{"formula": "amorphous HfO2 with 6.7 F per nm²", "case": "surface Hf atom (bonded to 3 O and 4 F, and to N of the adsorbate; 2.7 Å below the adsorbate-free surface's top heavy atom) beside intact adsorbed N2, coverage 0.84 per nm²", "xc": "r²SCAN ΔSCF on r²SCAN+rVV10 geometries", "remark": "its lab check passed, but had no case like this; one small patch, and a learned potential made the glass; the surface is metastable, as it has a lower form; less sure for a transition metal in a compound", "core-level Hf 4f7/2 binding-energy shift (relative to the substrate's own line) [eV]": 0.94, "initial-state part of the Hf 4f7/2 shift (relative to the substrate's own line) [eV]": 0.72, "final-state (screening) part of the Hf 4f7/2 shift (relative to the substrate's own line) [eV]": 0.22}